{"formula": "Cu2CdIn2Se5", "sg": "Cm", "xc": "HSE06+SOC", "undoped carriers of each sign (300 K) [per cm³]": 4.4e+13, "undoped carriers of each sign (600 K) [per cm³]": 4.1e+16, "undoped carriers of each sign (900 K) [per cm³]": 5.5e+17}
{"formula": "rhombohedral Cu4CaAs2", "sg": "R-3m", "xc": "HSE06+SOC", "undoped carriers of each sign (300 K) [per cm³]": 1e+21, "undoped carriers of each sign (600 K) [per cm³]": 1e+21, "undoped carriers of each sign (900 K) [per cm³]": 1e+21}
{"formula": "DyCu4In", "sg": "F-43m", "xc": "r²SCAN+SOC", "remark": "The undoped crystal's own electrons and holes change the coefficient by 10 μV/K or more up to 10²¹ per cm³ at 300 K, up to 10²¹ at 600 K and up to 10²¹ at 900 K, and the second set's often at heavier doping and lower temperature too. Those values hang on the overlap, and on giving electrons and holes the same relaxation time. r2SCAN can close a real gap. In the DFT code and without spin-orbit coupling, HSE06 gives these bands no gap", "undoped carriers of each sign (300 K) [per cm³]": 9.8e+19, "undoped carriers of each sign (600 K) [per cm³]": 1.3e+20, "undoped carriers of each sign (900 K) [per cm³]": 1.9e+20}
{"formula": "In2Te3", "sg": "Cc", "xc": "r²SCAN+SOC", "remark": "The undoped crystal's own electrons and holes change the coefficient by 10 μV/K or more up to 10¹⁸ per cm³ at 900 K, and the second set's often at heavier doping and lower temperature too. Those values hang on the gap, and on giving electrons and holes the same relaxation time. r2SCAN usually makes a gap too narrow. HSE06 gives these bands a gap of 1.03 eV", "undoped carriers of each sign (600 K) [per cm³]": 1e+16, "undoped carriers of each sign (900 K) [per cm³]": 3.7e+17}
{"formula": "tetragonal Al3Ru4B2", "sg": "P4/mmm", "xc": "r²SCAN+SOC", "remark": "The undoped crystal's own electrons and holes change the coefficient by 10 μV/K or more up to 10²¹ per cm³ at 300 K, up to 10²¹ at 600 K and up to 10²¹ at 900 K, and the second set's often at heavier doping and lower temperature too. Those values hang on the overlap, and on giving electrons and holes the same relaxation time. r2SCAN can close a real gap. HSE06 gives these bands no gap", "undoped carriers of each sign (300 K) [per cm³]": 4.2e+21, "undoped carriers of each sign (600 K) [per cm³]": 4.1e+21, "undoped carriers of each sign (900 K) [per cm³]": 4.2e+21}
{"formula": "CoP3 skutterudite", "xc": "HSE06+SOC", "undoped carriers of each sign (300 K) [per cm³]": 1.8e+17, "undoped carriers of each sign (600 K) [per cm³]": 3e+18, "undoped carriers of each sign (900 K) [per cm³]": 1.1e+19}
{"formula": "Ag2ZnSnTe3S", "sg": "Cm", "xc": "HSE06+SOC", "undoped carriers of each sign (300 K) [per cm³]": 1.2e+15, "undoped carriers of each sign (600 K) [per cm³]": 2.5e+17, "undoped carriers of each sign (900 K) [per cm³]": 2.5e+18}
{"formula": "Ge2TeS2", "sg": "Cc", "xc": "HSE06+SOC", "undoped carriers of each sign (900 K) [per cm³]": 2.7e+15}
{"formula": "tetragonal InCo2Nb2Sb", "sg": "I-42d", "xc": "HSE06+SOC", "undoped carriers of each sign (600 K) [per cm³]": 1.3e+16, "undoped carriers of each sign (900 K) [per cm³]": 5.6e+17}
{"formula": "cubic YbPo", "sg": "Fm-3m", "xc": "r²SCAN+SOC", "remark": "The undoped crystal's own electrons and holes change the coefficient by 10 μV/K or more up to 10²¹ per cm³ at 300 K, up to 10²¹ at 600 K and up to 10²¹ at 900 K, and the second set's often at heavier doping and lower temperature too. Those values, of which some even have their sign reversed, hang on the overlap, and on giving electrons and holes the same relaxation time. r2SCAN can close a real gap. HSE06 gives these bands a gap of 0.45 eV; The holes are so heavy that they may hop rather than move in bands, which the calculation assumes", "undoped carriers of each sign (300 K) [per cm³]": 5.4e+20, "undoped carriers of each sign (600 K) [per cm³]": 1e+21, "undoped carriers of each sign (900 K) [per cm³]": 1.6e+21}
{"formula": "tetragonal W2Ca3N6", "sg": "I4/mmm", "xc": "r²SCAN+SOC", "remark": "The undoped crystal's own electrons and holes change the coefficient by 10 μV/K or more up to 10²¹ per cm³ at 300 K, up to 10²¹ at 600 K and up to 10²¹ at 900 K, and the second set's often at heavier doping and lower temperature too. Those values hang on the overlap, and on giving electrons and holes the same relaxation time. r2SCAN can close a real gap. HSE06 gives these bands no gap", "undoped carriers of each sign (300 K) [per cm³]": 7.6e+20, "undoped carriers of each sign (600 K) [per cm³]": 7.7e+20, "undoped carriers of each sign (900 K) [per cm³]": 8e+20}
{"formula": "trigonal Bi4GeTe7", "sg": "P-3m1", "xc": "r²SCAN+SOC", "remark": "The undoped crystal's own electrons and holes change the coefficient by 10 μV/K or more up to 10¹⁹ per cm³ at 300 K, up to 10²⁰ at 600 K and up to 10²⁰ at 900 K, and the second set's often at heavier doping and lower temperature too. Those values, of which some even have their sign reversed, hang on the gap, and on giving electrons and holes the same relaxation time. r2SCAN can close a real gap. HSE06 gives these bands a gap of 0.01 eV", "undoped carriers of each sign (300 K) [per cm³]": 2.1e+18, "undoped carriers of each sign (600 K) [per cm³]": 1.4e+19, "undoped carriers of each sign (900 K) [per cm³]": 4e+19}